Q: What does DFT (PBE) give for Co$_2$Al$_{13}$Cd (space group #38) (+1% biaxial strain in the (001) plane)?
A: The a-axis length is 8.633 Å, the lattice parameter b is 5.335 Å, the length of lattice vector c is 11.56 Å, the mass density is 3.624 g/cc, the ⟨d$_{NN}$⟩ is 2.552 Å and the minimum first-shell distance around Co is 2.420 Å.

Task: estimate the DFT (PBEsol) result for Ga$_2$Al$_4$NP$_5$ (space group #156).
Answer: a-axis length 3.758 Å, length of lattice vector c 18.44 Å, mass density 3.064 g/cc and ⟨d$_{NN}$⟩ 2.246 Å

Task: estimate the DFT (PBE) result for CuZnPb$_2$O$_6$ (space group #146).
Answer: a-axis length 5.498 Å, length of lattice vector c 14.54 Å, mass density 8.366 g/cc and ⟨d$_{NN}$⟩ 2.083 Å

Q: What does PBE+D3(BJ) give for ordered MoS$_{1.5}$Te$_{0.5}$ (space group #156)?
A: The a-axis length is 3.232 Å, the length of lattice vector c is 12.47 Å, the mass density is 6.120 g/cc and the ⟨d$_{NN}$⟩ is 2.459 Å.